DFT results

Task: estimate the r2SCAN+rVV10 result for the short-circuited Ir/o-Hf0.5Zr0.5O2/Ir heterostructure (polar Pca2_1 phase, all layers (111)-oriented) (6 cation planes thick, ordered alloy, fcc Ir strained to fit the film, abrupt single-domain model, polarization counted from cubic fluorite, with 1 O removed for each outermost cation at its top interface, polarized away from the top interface, at the interface that the polarization points toward) (remark: not checked against measurements).
Answer: density of atomic contacts across the interface between film-side O and electrode-side Ir 6.6 per nm², minimum O(film)–Ir(electrode) interatomic distance d_min 2.03 Å, average O(film)–Ir(electrode) contact distance 2.09 Å, density of atomic contacts across the interface between film-side Zr and electrode-side Ir 15.5 per nm², minimum Zr(film)–Ir(electrode) interatomic distance d_min 2.86 Å and average Zr(film)–Ir(electrode) contact distance 3.29 Å